First-principles data

WC gives SiSO (I212121, no. 24) (remark: doubtful: the cell and its end members may not have kept one structure) a ΔH_mix relative to SiS2 (I-42d) and SiO2 (I-42d) of 102.6 meV per atom.